Calculated properties

r2SCAN+U predicts that V(Fe)^{0} in rutile-type FeF2 has a vacancy-induced change in total magnetic moment of 2 Bohr magnetons.
r²SCAN gives a neutral Nb vacancy in Nb2Ga3 in Fdd2 a vacancy-induced change in total magnetic moment of 0.00 Bohr magnetons.
r²SCAN predicts that V(Se)^{0} in Ag1 Al1 Se4 Sn1 in I-4 has a vacancy-induced change in total magnetic moment of 0.00 Bohr magnetons.
r²SCAN predicts that V(Fe)^{0} in Fe1 Ir5 in Cmmm has a vacancy-induced change in total magnetic moment of 3.13 Bohr magnetons.
r²SCAN predicts that V(Ba)^{0} in Ba2 P2 S6 in P2_1/c has a vacancy-induced change in total magnetic moment of 0.00 Bohr magnetons.
r2SCAN+rVV10 gives V(Ag)^{0} in Ag2 As1 Se3 in Imm2 a vacancy-induced change in total magnetic moment of 0.00 Bohr magnetons.
r²SCAN gives a neutral Cu vacancy in KCu2TaSe4 in Ama2 a vacancy-induced change in total magnetic moment of 0.00 Bohr magnetons.
r²SCAN gives V(Te)^{0} in Ge1 Sc4 Te3 in Cmmm a vacancy-induced change in total magnetic moment of 0.00 Bohr magnetons.